Calculated properties

HSE run on orthorhombic ordered ZnTe₀.₈S₀.₂ [Imm2], (152) face, top layer Zn, then Zn₃Te₄S, from the bulk band edges finished: E_vac − E_CBM = 3.56 eV
r²SCAN run on La5NiGa2 [Pbam], (010) surface, ending in half a plane of LaNi over La finished: shift of the outer La atoms toward the vacuum, relative to the slab midplane = -0.15 Å, shift of the outer Ni atoms toward the vacuum, relative to the slab midplane = -0.79 Å
HSE run on perovskite YGaO₃ [Pnma], hydrogen at an interstitial site finished: trap level Et − Ev (+/-) = 4.80 eV, trap depth Ec − Et (+/-) = 1.01 eV
r²SCAN run on Sn2IF3 [Cmcm], (100) surface, ending in Sn2IF3 over Sn2IF3 finished: shift of the outer Sn atoms toward the vacuum, relative to the slab midplane = -0.16 Å, shift of the outer F atoms toward the vacuum, relative to the slab midplane = -0.02 Å, shift of the outer I atoms toward the vacuum, relative to the slab midplane = -0.13 Å
r²SCAN run on rock-salt ScN [Fm-3m], self-trapped electron (remark: no self-trapped carrier was found) finished: self-trapping energy = 0.00 eV
r²SCAN run on monoclinic SrGa₄O₇ [C2/c], (311̄) face, top layer O, then GaO, from the bulk band edges finished: E_vac − E_VBM = 7.08 eV
r2SCAN+rVV10 run on trigonal BaCa₂Se₃ [P3̄m1], (101̄2) face, top layer BaCa₂Se₃, then BaCa₂Se₃, from the bulk band edges finished: E_vac − E_VBM = 4.69 eV
r2SCAN+rVV10 run on orthorhombic thallium fluoride (TlF) [Pbcm] finished: exfoliation energy = 20.8 meV/Å², per-atom exfoliation energy = 70 meV/atom, monolayer ionization energy = 6.11 eV